DFT results

gas-phase reaction Sb(OtBu)3 → Sb(OtBu)2 + OtBu / a collision-limit estimate on r²SCAN-D4//PBE0-D3(BJ) (remark: not checked against measurements) / log10(k∞,max/s⁻¹) at 200 °C: -12.9 / log10(k∞,max/s⁻¹) at 300 °C: -7.0 / log10(k∞,max/s⁻¹) at 400 °C: -2.9
amorphous InGaZnO4, defect-free, quenched sample 4 / LAK ΔSCF on r²SCAN geometries (remark: such values missed their lab check; a learned potential made the glass) / Δ(ΔBE) vs. crystalline In₂O₃ (mean O 1s BE minus mean In 3d BE): 0.26 eV / Δ[E_B(O 1s) − E_B(Ga 2p)] (mean binding energies, relative to crystalline β-Ga₂O₃): -0.24 eV / Δ(ΔBE) vs. crystalline ZnO (mean O 1s BE minus mean Zn 2p BE): -0.44 eV
bare (111)-oriented rhodium surface, surface Rh atom (bonded to H and 9 Rh, and to Si of the adsorbate; 0.1 Å above the adsorbate-free surface's top heavy atom; one of 2 alike) beside reacted SiH2(NMe2)2 (split into C4H12N2Si (on Rh) and 2 × H (on Rh)), adsorption density 1.01 nm⁻² / r²SCAN+rVV10 (remark: other products may be lower) / length of the Rh–H bond: 1.79 Å / shortest Rh-Rh bond distance: 2.69 Å / largest bond length d(Rh–Rh): 2.74 Å / substrate–adsorbate bond distance d(Rh–Si): 2.29 Å
hcp Ru (P63/mmc), Ga on Ru's site / DFT-r2SCAN (remark: the same calculation in PBEsol missed its lab check) / lowest eigenvalue of the elastic dipole tensor (positive for lattice expansion): 0.7 eV / second-largest principal component of the elastic dipole tensor (positive if the defect expands the lattice): 0.7 eV / largest principal value of the elastic dipole tensor (positive for lattice expansion): 4.1 eV
monoclinic hafnia (P2₁/c, monoclinic), Ru atom occupying a Hf lattice site, charge -1, spin 1/2, about C1 symmetry, nucleus: Ru with 6 O at 1.99 to 2.23 Å, part of the defect and with the most spin / DFT-HSE06 (remark: not checked against measurements; the sign means little, as η is near 1) / C_Q(¹⁰¹Ru): 141 MHz / EFG asymmetry parameter η: 0.90
the reaction CH2OH* → HCHO* + H* on Mo/Si-terminated tetragonal MoSi2(110) / optB88-vdW//rev-vdW-DF2 (remark: not checked against measurements) / reaction energy for separately adsorbed reactants and products: -0.79 eV
CO/a-Al₂O₃ with 7.2 surface OH groups per nm², molecular adsorption, coverage 0.90 nm⁻² / RPA+rSE@PBEsol//r²SCAN+rVV10 (remark: not checked against measurements; probably bound too strongly, as single excitations are large; one small patch, and a learned potential made the glass; the surface is metastable, as it has a lower form) / adsorption energy, negative when adsorption is favourable: -0.37 eV
gas-phase dissociation As(iPr)Cl2⁻ → As(iPr)Cl⁻ + Cl / ωB97M-V//ωB97X-D3(BJ) (remark: not checked against measurements) / 0 K dissociation energy: 3.41 eV